DFT results

compound & case & theory & remark & result \\
\hline
B at the Σ9 (221)[1-10] symmetric tilt grain boundary in fcc Rh & one solute atom per 0.87 nm² & PBEsol & the same calculation in r2SCAN missed its lab check & lowest segregation energy, referenced to an interstitial site in bulk Rh (negative values favour segregation) -1.26 eV \\
O at the Rh(111)/TiN(111) coincidence interface with Ti-terminated TiN & preferred interstitial site, one solute in every 1.00 nm², 16:13 surface cells coincident, 13.9° twist, TiN lattice strained by -0.4% and -0.4% & r2SCAN & not checked against measurements; an idealized interface, with no sites tried inside the TiN & segregation energy with respect to the interstitial solute in bulk Rh (negative if bound) -2.79 eV \\